FKO<sub>4</sub>SSn (P-1, #2) was studied in r2SCAN, where its vib. free energy (50 K) equals 71 meV per atom, its vib. free energy (100 K) equals 67 meV per atom, its vib. free energy (200 K) equals 52 meV per atom, its vib. free energy (298 K) equals 29 meV per atom, its vib. free energy (600 K) equals -77 meV per atom and its vib. free energy (1000 K) equals -270 meV per atom.